First-principles data

protonolysis reaction In(OH)F₂(g) + H₂O(g) → In(OH)₂F(g) + HF(g) by ωB97X-D3(BJ) → bond length r(In–F) (reactant 1, reacting bond) 1.92 Å, BO_Mayer(In–F) of the reacting bond in reactant 1 0.89, Hirshfeld charge q_In in reactant 1 0.93 e, internuclear distance of the reacting H–O bond in the second reactant 0.96 Å, second-reactant Mayer bond order for the H–O bond that undergoes reaction 1.00